DFT results

Crystal  Symmetry  Functional  Remark  Highest optical phonon frequency at Γ [1/cm]
ordered Ba0.5Sr0.5Au2  No. 191  DFT-PBEsol  without LO-TO splitting  132